Calculated properties

| Formula | Symmetry | Functional | Remark | Enthalpy of mixing ΔH$_{mix}$ from the C2/m end members Sc$_{2}$Ge$_{2}$O$_{7}$ and Sc$_{2}$Sn$_{2}$O$_{7}$ [meV per atom] |
|---|---|---|---|---|
| Sc2SnGeO7 | Cm | HSE06 | doubtful: the cell and its end members may not have kept one structure | -2.239 |